Simulation summary

Fe2CoPt (space group No. 119), neutral antisite Fe on the Pt sublattice (Fe_Pt), calculated in a cell of 36 atoms; PBEsol; density of states within about 0.4 eV of the Fermi level: 1.095 states/eV per atom; spin polarisation near the Fermi level: -35.99 %; largest spin moment on one atom: 2.732 μB
Ti2PdZn (space group No. 216), Sc dopant on a Ti site (Sc_Ti) (next to 4 Pd and 4 Ti), 1 out of 16; SOGGA; density of states within about 0.4 eV of the Fermi level: 0.901 states/eV per atom; spin polarisation near the Fermi level: 68.23 %; net spin moment of the cell: 15.23 μB; largest spin moment on one atom: 1.028 μB
LaCuO3 (space group R-3c), Cd substituting for Cu, 12.5% Cd; r²SCAN+SOC; density of states within about 0.4 eV of the Fermi level: 0.237 states/eV per atom
La2Fe2GeSi (space group No. 99), neutral antisite Fe on the Ge sublattice (Fe_Ge), calculated in a cell of 24 atoms; HISS (remark: doubtful: the cells may be in different spin or electronic states, so their differences needn't come from the stated change); density of states within about 0.4 eV of the Fermi level: 0.341 states/eV per atom; net spin moment of the cell: 23.88 μB
MoPt2-type WPt2; N12; density of states within about 0.4 eV of the Fermi level: 0.528 states/eV per atom
Y5InGa2 (space group No. 69), Hg dopant on an In site (Hg_In), 1 out of 4; MS-B86bl; density of states within about 0.4 eV of the Fermi level: 0.944 states/eV per atom
BaCaMn2O5 (space group No. 123); r2SCAN (remark: not the ground state); density of states within about 0.4 eV of the Fermi level: 0.172 states/eV per atom; spin polarisation near the Fermi level: 99.40 %; largest spin moment on one atom: 3.455 μB
K2TiNbO6 (space group No. 99); PBEsol; density of states within about 0.4 eV of the Fermi level: 0.457 states/eV per atom; spin polarisation near the Fermi level: -21.79 %; largest spin moment on one atom: 0.150 μB
Co2VSi2 (space group No. 139); MS-PBEl; density of states within about 0.4 eV of the Fermi level: 0.632 states/eV per atom
Ta3TiRu4Ni4Pt4 (space group Immm); vdW-DF2; density of states within about 0.4 eV of the Fermi level: 0.753 states/eV per atom
Ru7CoAl8 (space group No. 65), neutral Al vacancy (V_Al) (next to 8 Ru), calculated in a cell of 32 atoms; HISS; density of states within about 0.4 eV of the Fermi level: 0.496 states/eV per atom
Ta2Nb3Ru5 (space group No. 10), Pb dopant on a Ta site (Pb_Ta), 1 out of 6; PBEsol; density of states within about 0.4 eV of the Fermi level: 0.623 states/eV per atom